DFT results

GaIn$_{3}$Y$_{2}$N$_{6}$ (Cm) / HSE03 / theoretical band gap E$_{g}$: 1.63 eV